Relaxed structures from a DFT study of the etch step (*Ge)2Ge(OH)2 + H2O(g) + NH3(g) → (*Ge)Ge(OH)3 + *GeH + NH3(g) (H2O breaking the Ge-Ge back bond, with NH3 as the proton's relay; once the site has reacted with 1 H2O) on Ge(100)-(2×1), with one H on each dimer atom

They can include metastable forms, forms that only their symmetry keeps from distorting, and reference structures, such as a clean host or a free molecule. Many lattices were held, and may come from another functional. Learned potentials proposed many of the starting structures, and made any amorphous part.

A slab (56 Ge, 28 H and 3 O atoms), relaxed in r2SCAN+rVV10 with the first 32 atoms held:
87
Lattice="11.3135 0 0 0 11.3135 0 0 0 27.5" pbc="T T F"
H 3.677 0.849 6.007
H 9.331 0.846 6
H 4.808 1.98 6.007
H 10.467 1.982 6
H 0.846 3.674 6
H 6.505 3.677 6.007
H 1.982 4.811 6
H 7.637 4.808 6.007
H 3.674 6.503 6
H 9.334 6.505 6.007
H 4.811 7.639 6
H 10.465 7.637 6.007
H 0.849 9.334 6.007
H 6.503 9.331 6
H 1.98 10.465 6.007
H 7.639 10.467 6
Ge 2.828 0 6.937
Ge 8.485 0 6.937
Ge 0 2.828 6.937
Ge 5.657 2.828 6.937
Ge 2.828 5.657 6.937
Ge 8.485 5.657 6.937
Ge 0 8.485 6.937
Ge 5.657 8.485 6.937
Ge 1.414 1.414 8.352
Ge 7.071 1.414 8.352
Ge 4.243 4.243 8.352
Ge 9.899 4.243 8.352
Ge 1.414 7.071 8.352
Ge 7.071 7.071 8.352
Ge 4.243 9.899 8.352
Ge 9.899 9.899 8.352
Ge 0.017 5.637 9.742
Ge 5.668 0.006 9.783
Ge 11.288 0.023 9.761
Ge 2.831 2.844 9.769
Ge 8.504 2.798 9.765
Ge 5.629 5.681 9.764
Ge 2.851 8.457 9.761
Ge 8.465 8.497 9.762
Ge 7.081 4.258 11.09
Ge 9.913 7.062 11.091
Ge 1.418 9.901 11.081
Ge 4.282 1.478 11.178
Ge 1.402 4.234 11.207
Ge 7.05 9.882 11.238
Ge 9.888 1.403 11.266
Ge 4.232 7.061 11.269
Ge 8.513 5.632 12.455
Ge 11.311 8.491 12.455
Ge 2.841 11.305 12.451
Ge 5.732 2.922 12.594
Ge 0.017 2.835 12.681
Ge 2.757 5.654 12.686
Ge 5.649 8.478 12.723
Ge 8.449 11.283 12.702
Ge 1.442 1.284 13.976
Ge 9.86 4.298 14.003
Ge 7.202 7.015 13.951
Ge 1.312 7.151 14.023
Ge 9.938 9.794 14.008
Ge 4.154 9.968 14.026
Ge 7.026 1.462 14.069
Ge 4.162 4.163 14.053
H 6.493 5.904 14.743
Ge 5.112 0.518 15.292
Ge 3.279 2.218 15.253
Ge 10.784 6.172 15.289
Ge 9.009 7.93 15.289
Ge 2.259 9.031 15.266
Ge 0.473 10.77 15.26
Ge 8.538 2.817 15.415
H 9.537 1.857 16.104
Ge 4.534 5.469 16.078
O 4.982 7.199 16.169
H 7.78 3.598 16.497
H 4.271 7.654 16.645
H 2.897 2.599 16.709
H 11.159 5.791 16.738
H 8.601 8.318 16.727
H 2.597 8.692 16.743
H 0.119 11.174 16.709
H 5.449 0.154 16.756
O 2.908 5.626 16.835
H 2.54 4.766 17.07
O 5.598 4.559 17.184
H 5.837 5.101 17.945

A slab (56 Ge, 28 H and 3 O atoms), relaxed in r2SCAN+rVV10 with the first 32 atoms held:
87
Lattice="11.3135 0 0 0 11.3135 0 0 0 27.5" pbc="T T F"
H 3.677 0.849 6.007
H 9.331 0.846 6
H 4.808 1.98 6.007
H 10.467 1.982 6
H 0.846 3.674 6
H 6.505 3.677 6.007
H 1.982 4.811 6
H 7.637 4.808 6.007
H 3.674 6.503 6
H 9.334 6.505 6.007
H 4.811 7.639 6
H 10.465 7.637 6.007
H 0.849 9.334 6.007
H 6.503 9.331 6
H 1.98 10.465 6.007
H 7.639 10.467 6
Ge 2.828 0 6.937
Ge 8.485 0 6.937
Ge 0 2.828 6.937
Ge 5.657 2.828 6.937
Ge 2.828 5.657 6.937
Ge 8.485 5.657 6.937
Ge 0 8.485 6.937
Ge 5.657 8.485 6.937
Ge 1.414 1.414 8.352
Ge 7.071 1.414 8.352
Ge 4.243 4.243 8.352
Ge 9.899 4.243 8.352
Ge 1.414 7.071 8.352
Ge 7.071 7.071 8.352
Ge 4.243 9.899 8.352
Ge 9.899 9.899 8.352
Ge 5.676 11.296 9.742
Ge 11.292 0.024 9.76
Ge 2.817 2.849 9.763
Ge 8.517 2.808 9.764
Ge 11.308 5.646 9.785
Ge 5.632 5.685 9.764
Ge 2.857 8.461 9.761
Ge 8.47 8.482 9.769
Ge 4.249 1.396 11.091
Ge 7.056 4.231 11.089
Ge 1.412 9.892 11.082
Ge 1.436 4.267 11.24
Ge 9.836 7.032 11.179
Ge 7.078 9.909 11.208
Ge 9.91 1.421 11.264
Ge 4.253 7.082 11.27
Ge 5.679 2.798 12.45
Ge 0.008 8.471 12.454
Ge 2.823 11.311 12.458
Ge 8.387 5.587 12.591
Ge 0.034 2.858 12.696
Ge 2.84 5.667 12.729
Ge 5.661 8.554 12.69
Ge 8.486 11.286 12.682
Ge 1.517 1.369 14.008
Ge 7.004 1.435 13.992
Ge 4.302 4.105 13.954
Ge 1.352 7.163 14.03
Ge 10.03 9.864 13.983
Ge 4.16 9.996 14.028
Ge 9.863 4.298 14.055
Ge 7.146 7.146 14.062
H 5.424 4.801 14.748
Ge 5.136 0.524 15.295
Ge 3.381 2.301 15.29
Ge 10.8 6.205 15.292
Ge 9.091 8.03 15.26
Ge 2.284 9.052 15.282
Ge 0.544 10.837 15.264
Ge 8.483 2.787 15.377
O 4.08 6.417 15.994
Ge 5.826 6.808 16.092
H 9.39 1.844 16.199
H 7.642 3.561 16.419
H 5.526 0.157 16.742
H 2.994 2.714 16.726
H 3.638 6.938 16.68
H 8.721 8.407 16.716
H 0.131 11.207 16.707
H 11.164 5.849 16.752
O 5.696 8.447 16.804
H 2.61 8.729 16.761
H 6.963 5.049 17.11
H 6.477 8.658 17.329
O 6.603 5.895 17.407

A slab (56 Ge, 28 H and 3 O atoms), relaxed in r2SCAN+rVV10 with the first 32 atoms held:
87
Lattice="11.3135 0 0 0 11.3135 0 0 0 27.5" pbc="T T F"
H 3.677 0.848 6.007
H 9.331 0.846 6
H 4.808 1.98 6.007
H 10.467 1.982 6
H 0.846 3.674 6
H 6.505 3.677 6.007
H 1.982 4.811 6
H 7.637 4.808 6.007
H 3.674 6.503 6
H 9.334 6.505 6.007
H 4.811 7.639 6
H 10.465 7.637 6.007
H 0.848 9.334 6.007
H 6.503 9.331 6
H 1.98 10.465 6.007
H 7.639 10.467 6
Ge 2.828 0 6.937
Ge 8.485 0 6.937
Ge 0 2.828 6.937
Ge 5.657 2.828 6.937
Ge 2.828 5.657 6.937
Ge 8.485 5.657 6.937
Ge 0 8.485 6.937
Ge 5.657 8.485 6.937
Ge 1.414 1.414 8.352
Ge 7.071 1.414 8.352
Ge 4.243 4.243 8.352
Ge 9.899 4.243 8.352
Ge 1.414 7.071 8.352
Ge 7.071 7.071 8.352
Ge 4.243 9.899 8.352
Ge 9.899 9.899 8.352
Ge 5.676 11.298 9.743
Ge 11.29 0.026 9.762
Ge 2.818 2.848 9.763
Ge 8.516 2.809 9.766
Ge 11.308 5.646 9.784
Ge 5.633 5.684 9.765
Ge 2.857 8.461 9.761
Ge 8.47 8.482 9.77
Ge 4.252 1.4 11.094
Ge 7.055 4.23 11.093
Ge 1.412 9.893 11.082
Ge 1.434 4.264 11.239
Ge 9.836 7.029 11.18
Ge 7.08 9.913 11.207
Ge 9.91 1.424 11.267
Ge 4.253 7.082 11.27
Ge 5.68 2.802 12.461
Ge 0.008 8.469 12.452
Ge 2.824 11.312 12.457
Ge 8.393 5.578 12.594
Ge 0.031 2.864 12.701
Ge 2.839 5.664 12.726
Ge 5.662 8.557 12.687
Ge 8.48 11.295 12.684
Ge 1.519 1.371 14.005
Ge 7.015 1.452 14.005
Ge 4.296 4.108 13.96
Ge 7.154 7.15 14.05
Ge 1.346 7.156 14.026
Ge 10.029 9.867 13.978
Ge 4.162 9.999 14.027
Ge 9.851 4.283 14.071
H 5.409 4.811 14.757
Ge 5.143 0.527 15.293
Ge 3.381 2.298 15.291
Ge 10.799 6.195 15.294
Ge 9.098 8.029 15.256
Ge 2.281 9.05 15.269
Ge 0.544 10.837 15.258
Ge 8.498 2.771 15.419
H 9.454 1.771 16.11
O 4.102 6.349 16.139
Ge 5.838 6.779 16.064
H 7.716 3.53 16.5
H 3.654 7.057 16.625
H 5.523 0.149 16.742
H 2.989 2.706 16.729
H 8.709 8.413 16.708
H 2.619 8.714 16.746
H 0.138 11.195 16.707
H 11.164 5.855 16.758
O 5.686 8.403 16.826
H 6.548 8.777 17.043
O 6.735 5.71 17.177
H 6.22 5.539 17.974

A slab (56 Ge, 28 H and 3 O atoms), relaxed in r2SCAN+rVV10 with the first 32 atoms held:
87
Lattice="11.3135 0 0 0 11.3135 0 0 0 27.5" pbc="T T F"
H 3.677 0.849 6.007
H 9.331 0.846 6
H 4.808 1.98 6.007
H 10.467 1.982 6
H 0.846 3.674 6
H 6.505 3.677 6.007
H 1.982 4.811 6
H 7.637 4.808 6.007
H 3.674 6.503 6
H 9.334 6.505 6.007
H 4.811 7.639 6
H 10.465 7.637 6.007
H 0.849 9.334 6.007
H 6.503 9.331 6
H 1.98 10.465 6.007
H 7.639 10.467 6
Ge 2.828 0 6.937
Ge 8.485 0 6.937
Ge 0 2.828 6.937
Ge 5.657 2.828 6.937
Ge 2.828 5.657 6.937
Ge 8.485 5.657 6.937
Ge 0 8.485 6.937
Ge 5.657 8.485 6.937
Ge 1.414 1.414 8.352
Ge 7.071 1.414 8.352
Ge 4.243 4.243 8.352
Ge 9.899 4.243 8.352
Ge 1.414 7.071 8.352
Ge 7.071 7.071 8.352
Ge 4.243 9.899 8.352
Ge 9.899 9.899 8.352
Ge 5.676 11.297 9.741
Ge 11.292 0.022 9.76
Ge 2.817 2.85 9.763
Ge 8.518 2.807 9.763
Ge 11.305 5.648 9.784
Ge 5.632 5.686 9.763
Ge 2.857 8.462 9.759
Ge 8.47 8.484 9.771
Ge 4.248 1.395 11.091
Ge 7.058 4.232 11.085
Ge 1.411 9.89 11.082
Ge 1.431 4.267 11.237
Ge 9.837 7.034 11.183
Ge 7.079 9.915 11.209
Ge 9.909 1.42 11.263
Ge 4.258 7.089 11.268
Ge 5.695 2.787 12.445
Ge 0.015 8.468 12.461
Ge 2.824 11.306 12.455
Ge 8.39 5.581 12.592
Ge 0.031 2.858 12.692
Ge 2.838 5.671 12.716
Ge 5.663 8.562 12.691
Ge 8.488 11.288 12.688
Ge 4.302 4.1 13.92
Ge 1.51 1.364 13.996
Ge 7.019 1.445 14.007
Ge 1.364 7.164 14.039
Ge 10.036 9.864 13.985
Ge 4.159 9.997 14.033
Ge 9.861 4.287 14.055
Ge 7.158 7.154 14.054
H 5.383 4.815 14.751
Ge 5.139 0.53 15.29
Ge 3.377 2.299 15.266
Ge 10.806 6.196 15.28
Ge 9.102 8.028 15.263
Ge 2.293 9.048 15.299
Ge 0.551 10.833 15.262
Ge 8.46 2.824 15.407
Ge 5.82 6.873 16.081
H 9.362 1.886 16.24
O 4.071 6.517 16.181
H 7.609 3.654 16.389
H 3.938 5.615 16.499
O 5.834 8.596 16.575
H 5.506 0.179 16.748
H 2.992 2.738 16.699
H 11.161 5.833 16.743
H 8.725 8.378 16.72
H 0.136 11.213 16.702
H 2.618 8.746 16.776
H 5.149 8.751 17.237
O 6.428 5.835 17.4
H 7.39 5.827 17.455
